Computed values

Calculations on monoclinic TaAl (C2/m) with DFT (PBEsol) yield a density of electronic states g(E) within roughly 0.2 eV on either side of the Fermi level of 0.552 states/eV per atom.

Calculations on tetragonal Si5C3Ge2 (I-4m2) (-3% (001) biaxial strain) with DFT (PBEsol) yield a density of electronic states g(E) within roughly 0.2 eV on either side of the Fermi level of 0.246 states/eV per atom and an average in-plane normal stress (+ tensile, − compressive) of -6.975 GPa.

With optB88-vdW, we obtain for tetragonal VWGe2Si2 (P4/mmm) a density of electronic states g(E) within roughly 0.2 eV on either side of the Fermi level of 0.368 states/eV per atom.

With DFT (PBEsol), we obtain for cubic AsTe (Fm-3m) (remark: doubtful) a density of electronic states g(E) within roughly 0.2 eV on either side of the Fermi level of 0.535 states/eV per atom and an average Fermi velocity of 14.82 10⁵ m/s.